According to r2SCAN+rVV10, P-4m2 AlGaAs2(112) [zincblende (110)] on I23 Bi12GeO20(110) has a W_sep of 0.77 J/m^2, a minimum interfacial distance of 1.74 Å and an interfacial dipole of 0.81 eV.
According to r2SCAN+rVV10, Ru7B3(10-10)/TbMg(100) has a W_sep of 4.34 J/m^2, a minimum interfacial distance of 2.50 Å and a ΔΦ (Ru7B3 relative to TbMg) of 1.91 eV.
According to r2SCAN+rVV10, a film of Cd(0001) on FeB-structured TiSi(001) has a W_sep of 1.52 J/m^2, a work of adhesion (capped at twice the metal surface energy) of 0.92 J/m^2, a θ_c of 0 degrees and an interface distance d_int of 2.15 Å.
At the r2SCAN+rVV10 level, TmIn3(111)/Ba3P2O8(0001) (remark: this method failed a lab check: work of separation) shows a W_sep of 0.44 J/m^2.
At the r2SCAN+rVV10 level, PdCu3(111)/MoSe2(0001) (remark: this method failed a lab check: work of separation) shows a W_sep of 1.01 J/m^2.
At the r2SCAN+rVV10 level, Pbcn MgNb2O6(010) on Pnma GdAlO3(100) shows a W_sep of 1.80 J/m^2, a minimum interfacial distance of 1.93 Å and an interfacial dipole of 0.79 eV.
According to r2SCAN+rVV10, TiAl(110)/RbTmO2(0001) (remark: this method failed a lab check: work of separation) has a W_sep of 0.32 J/m^2.
At the r2SCAN+rVV10 level, VIr3(100)/Ni2Si(001) shows a W_sep of 4.98 J/m^2, a minimum interfacial distance of 2.19 Å and a ΔΦ (VIr3 relative to Ni2Si) of 0.60 eV.